Calculated properties

Q: What does r2SCAN give for PaPd12In3 (P4/mmm)?
A: The magnetic moment per atom is 0.00 μB/atom.

Q: What does r2SCAN give for YCo3Ni2(10-10) (P6/mmm)?
A: The surface energy γ is 1.96 J m⁻².

Q: What does r2SCAN give for Sc2TaB6 (P6/mmm)?
A: The incompressibility is 237 GPa.

Task: estimate the PBEsol result for Mg3Ir2P2 (Cmcm).
Answer: phonon contribution to the resistivity at T = 300 K along the best-conducting axis, including spin-orbit effects 60.00 μΩ·cm, maximum-to-minimum directional resistivity ratio including the spin-orbit interaction 3.47, phonon contribution to the resistivity at 77 K (Ziman formula, spin-orbit effects included) 18.09 μΩ·cm, temperature coefficient of the phonon-limited resistivity at 300 K with spin-orbit coupling 0.367 % per K, electron transport lifetime τ_tr at 300 K (Drude model, SOC included) 12.7 fs and unscreened plasma energy ħω_p (PBEsol, spin-orbit interaction included) 1.90 eV